Ba3Ta2O7 in I4/mmm by r2SCAN+rVV10 (remark: metallic, and in good metals electrons carry most of the heat) -> average sound velocity v_m 3.27 km s⁻¹, longitudinal sound velocity along the fastest direction 6.18 km s⁻¹, minimum acoustic velocity v_min over all propagation directions 2.45 km s⁻¹, polycrystalline acoustic impedance 45.4 MRayl, Cahill–Watson–Pohl κ_L,min at room temperature 0.93 W/m·K